DFT results

Compound; Case; Theory; Remark; Result
acid hydrolysis of the Si–C bond in the low-k organosilicate cluster model Si(OH)3-CH3 by aqueous H3O⁺; with 2 extra water molecules treated explicitly, 1 mol L⁻¹ etchant, via a dissociative pathway; ωB97M-V/SMD//B3LYP-D4; "this method missed its lab check; probably too high, as the hydronium must stay beside the bond"; "E_elec(RC) rel. to isolated reactants -38.3 kJ/mol; electronic energy of the first transition state relative to the separated reactants (Si-C breaks and H transfer) 115.8 kJ/mol; electronic energy of the first intermediate relative to the separated reactants (with the bond broken and nothing in its place) 86.4 kJ/mol; electronic energy of TS2 (H transfer) relative to the separated reactants 96.1 kJ/mol; electronic energy of the second intermediate relative to the separated reactants (with the bond broken and nothing in its place) 97.7 kJ/mol; electronic energy of the third transition state relative to the separated reactants (Si-O forms and 2 H transfers) 107.2 kJ/mol"
Ge-Ge bond oxidation by HO2⁻ in water (Ge cluster model GeH2(GeH3)-GeH3); one-step oxidation, 1 extra explicit water, 1 M etchant; ωB97M-V/SMD//B3LYP-D4; "this method missed its lab check; with so few waters the separated reactants lie too high, so the etchant seems too reactive"; "E_elec(RC) rel. to isolated reactants -19.0 kJ/mol; electronic energy of the transition state relative to the separated reactants (2 Ge-O bonds form, Ge-Ge breaks and O-O breaks) 65.1 kJ/mol; E_elec(PC) rel. to isolated reactants -370.3 kJ/mol"
wet-etch step in which H3PO4 and H3O⁺ in water jointly break the Si-O bond of the SiO2 cluster model SiF3-OSiH3; 3 extra explicit H2O, [preassociated etchant] = 1 M, associative mechanism; ωB97M-V/SMD//B3LYP-D4; this method missed its lab check; "E_elec(RC) rel. to isolated reactants -38.4 kJ/mol; electronic energy of transition state 1 (silicon–oxygen bond formation) referenced to the infinitely separated reactants -28.3 kJ/mol; electronic energy of TS2 (H transfer) relative to the separated reactants -15.8 kJ/mol; Eel(INT2, adduct) − Eel(separated reactants) -19.5 kJ/mol; E_elec(PC) rel. to isolated reactants -40.2 kJ/mol"